Calculated properties

- ZrN in Fm-3m, phosphorus trapped by the nitrogen vacancy, P coordinated by 6 Zr: r2SCAN minimum P-Zr distance 2.43 Å, off-centre distance of phosphorus from the closest ideal nitrogen site (vacated) 0.00 Å